Computed values

Hf₂MoWO₁₀ in Cm / SCAN (remark: doubtful: it includes the strain energy of another functional's geometry) / formation energy referenced to the Pm phases of HfWO₅ and HfMoO₅: 0.662 meV per atom